Formula; Case; Theory; Remark; Result
the reaction AlHF2* → AlHF* + F* on W(110); -; rev-vdW-DF2; -; "Al-F bond length in the transition state (breaking bond) 3.18 Å; TS imaginary mode frequency with a frozen slab (absolute value) 76 cm-1; total net Bader charge of the adsorbed species in the TS geometry -0.48 e; ΔZPE‡ (forward) -0.02 eV"
near-interface Si vacancy in Si3N4/Si(001); z = 3.8 Å into Si, with z = 0 at interface 1; r2SCAN; "one site in one model; the defect moves or rebonds away from this site; includes a wider rearrangement of the stack; the carrier is trapped on other atoms nearby; the same calculation in HSE06 missed its lab check"; "Fermi energy relative to the Si VBM at which charge states 0 and -1 are equally stable 0.37 eV; Fermi energy relative to the Si VBM at which charge states -1 and -2 are equally stable 0.73 eV"